Simulation summary

CH3 adsorbed on Al/Sc-terminated Al3Sc(111) precovered with 2.5 (MeCp) per nm², 2.03 nm² cell
functional: rev-vdW-DF2
remark: this method missed its lab check on clean surfaces; the surface itself rearranges; may include a further rebuilding of the surface; the clean surface's cell may differ in width
change in adsorption energy from the clean surface (positive if weaker): 0.27 eV

H2O adsorbed on the Ir(111) surface with 1.9 preadsorbed EtCp ligands per nm², lateral cell area: 1.61 nm²
functional: r²SCAN+rVV10//rev-vdW-DF2
remark: the same calculation in rev-vdW-DF2 missed its lab check on clean surfaces; the clean surface's cell may differ in width; it binds differently on the clean surface
change in adsorption energy from the clean surface (positive if weaker): 0.13 eV

SiH3Cl adsorbed on Si-terminated MnP-type RhSi(011) (axes b < a < c) precovered with 4.4 PF3 per nm², 1.58 nm² cell
functional: RPBE//rev-vdW-DF2
remark: the same calculation in rev-vdW-DF2 missed its lab check on clean surfaces; an adsorbed state may be short-lived; it binds differently on the clean surface
change in adsorption energy from the clean surface (positive if weaker): 0.22 eV

CH3CH2O on the Ru(0001) surface at a hexafluoroacetylacetonate precoverage of 1.3 nm⁻², 1.59 nm² cell, hfac: hexafluoroacetylacetonate
functional: rev-vdW-DF2
remark: this method missed its lab check on clean surfaces; the clean surface's cell may differ in width
change in adsorption energy from the clean surface (positive if weaker): -0.22 eV

MoOCl3(ads) on C2H5-precovered Mo(110) with a C2H5 areal density of 3.6 × 10^14 cm⁻², lateral cell area: 1.12 nm²
functional: rev-vdW-DF2
remark: this method missed its lab check on clean surfaces; it may split as it lands; an adsorbed state may be short-lived
change in adsorption energy from the clean surface (positive if weaker): 0.97 eV

SiH3N(CH3)2 adsorbed on the Si-terminated Mo3Si(110) surface precovered with 8.9 Si atoms/nm², lateral cell area: 1.35 nm²
functional: optB88-vdW//rev-vdW-DF2
remark: the same calculation in rev-vdW-DF2 missed its lab check on clean surfaces; it binds differently on the clean surface
change in adsorption energy from the clean surface (positive if weaker): 1.17 eV